According to r2SCAN+rVV10, one triplet O2 molecule in methylated silica glass (SiCOH) with three Si atoms for every two methyl groups (simulation cell Si₂₇C₁₈O₄₅H₅₄) (one amorphous cell, at the diffusion path's bottleneck, nearest atom 1.81 Å from its center in the gas-free matrix, minimum penetrant–matrix distance O–H 2.43 Å) (remark: not checked against measurements; the glass is a bond-switching model; the search can miss sites where the gas takes an electron or reacts; what the saddle joins is unconfirmed; the top is approximate, as no saddle converged) has a barrier to permeation (highest point of the easiest path through the glass, relative to the free gas) of 0.11 eV, a barrier to diffusion (highest point of the easiest path through the glass, relative to the lowest site) of 0.40 eV and a zero-point correction to the barrier to permeation of 0.03 eV.

At the r2SCAN+rVV10 level, one CH4 molecule in bridged organosilica glass (SiCOH) with 25% CH₂ and 75% O bridges (simulated as Si₃₂C₁₆O₄₈H₃₂) (site: one cell's bottleneck, ring: 8 Si, 2 C, 6 O, center to nearest atom of undisturbed glass: 1.49 Å, shortest contact: H–H 2.07 Å) (remark: not checked against measurements; the glass is a bond-switching model) shows a barrier to permeation (highest point of the easiest path through the glass, relative to the free gas) of 0.81 eV, a barrier to diffusion (highest point of the easiest path through the glass, relative to the lowest site) of 1.11 eV and a zero-point correction to the barrier to permeation of 0.11 eV.

At the r2SCAN on r2SCAN+rVV10 geometries level, one Kr atom in Si₄O₅N₂ glass (at one supercell's bottleneck, ringed by 8 Si, 4 N and 4 O atoms and centred 1.77 Å from the nearest atom of the empty host, with a closest Kr–O contact of 2.53 Å) (remark: not checked against measurements; a learned potential made the glass) shows a barrier to permeation (highest point of the easiest path through the glass, relative to the free gas) of 4.12 eV and a barrier to diffusion (highest point of the easiest path through the glass, relative to the lowest site) of 3.65 eV.

According to rev-vdW-DF2 on r2SCAN+rVV10 geometries, one H2 molecule in amorphous SiOCN with 11% H (modelled as Si40O40N18C10H14) (remark: not checked against measurements; the glass is a bond-switching model; in some cells the top is approximate, as no saddle converged, or one of the path's saddles is unconfirmed, so the barrier may be too low) has a barrier to permeation (highest point of the easiest path through the glass, relative to the free gas, median over 5 cells) of 0.29 eV and a barrier to diffusion (highest point of the easiest path through the glass, relative to the lowest site, median over 5 cells) of 0.45 eV.

At the rev-vdW-DF2 on r2SCAN+rVV10 geometries level, one CO molecule in low-density SiO₂ glass (bottleneck geometry for a single cell: centre to nearest atom of the empty glass 2.4 Å, ring composition 8 Si and 8 O, shortest guest–glass separation C···O 2.61 Å) (remark: not checked against measurements; the glass is a bond-switching model) shows a barrier to permeation (highest point of the easiest path through the glass, relative to the free gas) of 0.55 eV and a barrier to diffusion (highest point of the easiest path through the glass, relative to the lowest site) of 0.78 eV.

At the PBE0-D3(BJ) on r2SCAN+rVV10 geometries level, one Kr atom in amorphous AlN (at one cell's bottleneck, centred 0.98 Å from the nearest atom of the undisturbed glass, closest contact Kr to Al 2.46 Å) (remark: not checked against measurements; a learned potential made the glass; bonds of the glass change; a lower path may be missing) shows a barrier to permeation (highest point of the easiest path through the glass, relative to the free gas) of 8.70 eV and a barrier to diffusion (highest point of the easiest path through the glass, relative to the lowest site) of 5.49 eV.

According to PBE0-D3(BJ) on r2SCAN+rVV10 geometries, one triplet O2 molecule in amorphous Si2N2O (remark: not checked against measurements; a learned potential made the glass; the search can miss sites where the gas takes an electron or reacts; for the intact gas, which may also react with the glass; in some cells the gas is partly an ion, which semilocal DFT favours, or the gas reacts beyond the saddle, or another electronic state may be lower, or some of the gas's spin passes to the glass) has a barrier to permeation (highest point of the easiest path through the glass, relative to the free gas, median over 5 cells) of 3.73 eV and a barrier to diffusion (highest point of the easiest path through the glass, relative to the lowest site, median over 5 cells) of 3.23 eV.

At the PBE0-D3(BJ) on r2SCAN+rVV10 geometries level, one H2 molecule in 7 at.% F-doped silica glass (SiOF) modeled as Si₃₆F₈O₆₈ (bottleneck geometry for a single cell: centre to nearest atom of the empty glass 2.06 Å, ring composition 7 Si and 7 O, shortest guest–glass separation H···O 2.37 Å) (remark: not checked against measurements; the glass is a bond-switching model) shows a barrier to permeation (highest point of the easiest path through the glass, relative to the free gas) of 0.23 eV and a barrier to diffusion (highest point of the easiest path through the glass, relative to the lowest site) of 0.37 eV.

According to rev-vdW-DF2 on r2SCAN+rVV10 geometries, one Kr atom in amorphous phosphosilicate with a 1:8 phosphorus-to-silicon atom ratio (represented by Si₃₂P₄O₇₄) (at one supercell's bottleneck, ringed by 11 Si, 1 P and 12 O atoms and centred 2.07 Å from the nearest atom of the empty host, with a closest Kr–O contact of 2.65 Å) (remark: not checked against measurements; the glass is a bond-switching model) has a barrier to permeation (highest point of the easiest path through the glass, relative to the free gas) of 1.52 eV and a barrier to diffusion (highest point of the easiest path through the glass, relative to the lowest site) of 1.82 eV.

According to PBE0-D3(BJ) on r2SCAN+rVV10 geometries, one NH3 molecule in amorphous SiCN:H dielectric whose H atomic fraction is 21% (represented by Si₄₆N₃₂C₂₆H₂₈) (at one supercell's bottleneck, ringed by 11 Si, 5 C and 6 N atoms and centred 1.79 Å from the nearest atom of the empty host, with a closest H–N contact of 1.85 Å) (remark: not checked against measurements; the glass is a bond-switching model; for the intact gas, which may also react with the glass) has a barrier to permeation (highest point of the easiest path through the glass, relative to the free gas) of 0.31 eV.

At the PBE0-D3(BJ) on r2SCAN+rVV10 geometries level, one NO molecule in BPSG dielectric containing three boron and two phosphorus atoms per 14 silicon atoms (represented by Si₂₈B₆P₄O₇₅) (in the ring of 5 Si, 3 B, 2 P and 10 O atoms forming one cell's bottleneck, centered 1.93 Å from the closest atom of the undeformed glass, with a closest contact of 2.33 Å between N and O) (remark: not checked against measurements; the glass is a bond-switching model; the search can miss sites where the gas takes an electron or reacts) shows a barrier to permeation (highest point of the easiest path through the glass, relative to the free gas) of 0.85 eV and a barrier to diffusion (highest point of the easiest path through the glass, relative to the lowest site) of 1.12 eV.

According to r2SCAN+rVV10, one He atom in hydrogenated amorphous silicon carbide (SiC:H) with 42% H (modelled as Si40C44H60) (at one cell's bottleneck, centred 1.22 Å from the nearest atom of the undisturbed glass, closest contact He to H 2.04 Å) (remark: not checked against measurements; the glass is a bond-switching model) has a barrier to permeation (highest point of the easiest path through the glass, relative to the free gas) of 0.28 eV, a barrier to diffusion (highest point of the easiest path through the glass, relative to the lowest site) of 0.31 eV and a zero-point correction to the barrier to permeation of 0.04 eV.